Simulation summary

HSE06 hybrid DFT run on MnCaSrO₄ (#107) finished: calculated widest band gap in the vicinity of the Fermi level = 2.484 eV, calculated HOMO-LUMO gap = 2.484 eV, maximum atom-resolved spin moment = 2.674 μB